formula	symmetry	functional	magnetic moment [μB/atom]
triclinic Tl2ZnNp3O12	P-1, no. 2	r2SCAN+U	0.06
PbTcO4	P21/c	DFT-r2SCAN	0.17
cubic V2RuGa	F-43m, no. 216	DFT-r2SCAN	0.69
orthorhombic CsBi2Cl8	Cmmm, no. 65	r2SCAN+rVV10	0.00
monoclinic Mn3OF5	C2/m, no. 12	r2SCAN+U	0.44
monoclinic Sr3CuTa2O9	C2/m, no. 12	r2SCAN+U	0.00
trigonal Cs3AcNp2O9	P-3m1, no. 164	r2SCAN+U	0.00
monoclinic Ba3SrCo4O12	Pm, no. 6	r2SCAN+U	0.00
tetragonal TaVRu	I4mm, no. 107	DFT-r2SCAN	0.00
orthorhombic Fe6Rh5Pd	Immm, no. 71	DFT-r2SCAN	2.13
monoclinic CuSb2F8	C2/m, no. 12	r2SCAN+rVV10	0.00
orthorhombic PaP2O7	P2_12_12_1, no. 19	DFT-r2SCAN	0.10
monoclinic Na2Mn2PaTe6	C2/m, no. 12	r2SCAN+rVV10	0.82
Mn2CuZn6	P6/mmm	DFT-r2SCAN	0.00
tetragonal BaSrBi	P4/nmm, no. 129	r2SCAN+rVV10	0.00
orthorhombic KSr2F6	Immm, no. 71	DFT-r2SCAN	0.11
Zr2NiSi	Amm2	DFT-r2SCAN	0.19
orthorhombic Ti6IrSn	Amm2, no. 38	DFT-r2SCAN	0.00
monoclinic Mn3Pd7	C2/m, no. 12	DFT-r2SCAN	0.00
monoclinic LiLa2NpS6	P2_1/c, no. 14	DFT-r2SCAN	0.00
cubic Ra2YbRuO6	Fm-3m, no. 225	DFT-r2SCAN	0.00
cubic SrCo3Pd4O12	Im-3, no. 204	r2SCAN+U	0.00
SrTi2Bi2O	P4/mmm	DFT-r2SCAN	0.00
tetragonal Fe5B3	I4/mcm, no. 140	DFT-r2SCAN	1.45